Crystal	Space group	Case	Functional	Remark	Result	expt.
hexagonal La2O3	-	migration of the Be(La)–V(La) pair, q=-4	DFT (r2SCAN)	The guest and the vacancy have formal charges of one sign, so they may repel, and be kept together only by the definition; this method missed its lab check	migration barrier (within the (0 0 1) plane) 0.84 eV	-
α-Al2O3	-	migration of the O vacancy, ion charge: -2, path: the easiest	r2SCAN on a learned potential's paths	-	migration barrier 1.93 eV	-
4H-SiC	-	migration of the B(Si)–V(Si) pair, q=0, unpaired electrons: 1	hybrid DFT (HSE06)	this method missed its lab check	migration barrier (within the (0 0 1) plane) 7.11 eV	-
Ba2CuHgO4	P4/mmm	O migration by the interstitial mechanism, charge: -2, path: the easiest	r2SCAN on a learned potential's paths	-	migration barrier 0.96 eV	-
anatase TiO2	No. 141	interstitial Pt (Pt(i)) diffusion, q=+2	hybrid DFT (HSE06)	-	migration barrier (in all three dimensions) 1.74 eV	-
zinc-blende GaP	-	interstitial Al (Al(i)) diffusion, q=+3	RPA+ on r2SCAN's orbitals	-	migration barrier (in all three dimensions) 1.18 eV	-
zinc-blende ZnSe	-	interstitial Be (Be(i)) diffusion, q=+2	RPA+ on HSE06's orbitals	this method missed its lab check	migration barrier (in all three dimensions) 1.13 eV	-
HfO2	-	Zr migration by the interstitial mechanism, monoclinic, charge +2	hybrid DFT (HSE06)	this method missed its lab check	migration barrier (along [1 0 1]) 2.40 eV	-
zircon-type HfSiO4	-	interstitial Ag (Ag(i)) diffusion, q=0, unpaired electrons: 1	DFT (r2SCAN)	this method missed its lab check	migration barrier (along [0 0 1]) 0.08 eV	-
diamond-cubic Ge	No. 227	interstitial As (As(i)) diffusion, q=+1	DFT (r2SCAN)	-	migration barrier (in all three dimensions) 0.20 eV	-
monoclinic ZrO2	-	interstitial Cu (Cu(i)) diffusion, q=+1	CCSD(T) embedded in RPA+	this method missed its lab check	migration barrier (within the (1 0 0) plane) 1.79 eV	-
zinc-blende BN	-	interstitial Mo (Mo(i)) diffusion, q=+2	hybrid DFT (HSE06)	this method missed its lab check	migration barrier (in all three dimensions) 1.77 eV	-
scheelite-type CaMoO4	No. 88	migration of the O vacancy, ion charge: -2, path: the easiest	r2SCAN on a learned potential's paths	-	migration barrier 0.70 eV	-
Si	Fd-3m	Zn migration by the interstitial mechanism, diamond-cubic, charge +2	DFT (r2SCAN)	-	migration barrier (in all three dimensions) 0.36 eV	-
bcc Mo	No. 229	migration of the Zr(Mo)–V(Mo) pair	DFT (r2SCAN)	-	migration barrier (in all three dimensions) 1.54 eV; top of the highest hop in which the guest moves 0.79 eV; activation energy of diffusion 4.46 eV; vacancy formation energy 3.07 eV; solute-vacancy binding energy (positive if they attract) 0.16 eV	Mo (Mo solid solution, Im-3m): activation energy of diffusion = 107.3 kcal/mol (for Zr, 1923 to 2106 K, interdiffusion in Mo-rich solid solution, from two temperatures, diffusion couple)
bulk 2H-WSe2	-	interstitial Ag (Ag(i)) diffusion, q=+1	RPA+ on r2SCAN's orbitals	this method missed its lab check	migration barrier (within the (0 0 1) plane) 0.57 eV	-
bixbyite In2O3	-	interstitial Co (Co(i)) diffusion, q=+2, unpaired electrons: 3	RPA+ on HSE06's orbitals	this method missed its lab check	migration barrier (in all three dimensions) 0.90 eV	-
wurtzite ZnO	-	interstitial vanadium diffusion, q=+3, unpaired electrons: 2	hybrid DFT (HSE06)	In r2SCAN a form with the displaced host atom further from the guest, or the host further rearranged, lies up to 0.3 eV below the lowest compact form; this method missed its lab check	migration barrier (in all three dimensions) 1.28 eV	-
CaTi2O4	No. 63	interstitial O (O(i)) diffusion, ion charge: -2, path: the easiest	HSE06 on a learned potential's paths	-	migration barrier 0.37 eV	-
SiGe	-	Pt migration by the interstitial mechanism, ordered zinc-blende, charge 0	RPA+ on r2SCAN's orbitals	-	migration barrier (in all three dimensions) 0.53 eV	-
MgO	-	S migration by the interstitial mechanism, rock-salt, charge +2	hybrid DFT (HSE06)	this method missed its lab check	migration barrier (within the (1 1 1) plane) 0.66 eV	-
wurtzite GaN	-	interstitial In (In(i)) diffusion, q=+1	hybrid DFT (HSE06)	In r2SCAN a form with the displaced host atom further from the guest, or the host further rearranged, lies up to 0.2 eV below the lowest compact form; this method missed its lab check	migration barrier (within the (0 0 1) plane) 1.52 eV	-
zinc-blende GaSb	-	interstitial O (O(i)) diffusion, q=0	RPA+ on HSE06's orbitals	-	migration barrier (in all three dimensions) 1.35 eV	-
zinc-blende GaAs	-	migration of the Zr(Ga)–V(Ga) pair, q=-2	RPA+ on r2SCAN's orbitals	this method missed its lab check	migration barrier (in all three dimensions) 2.13 eV	-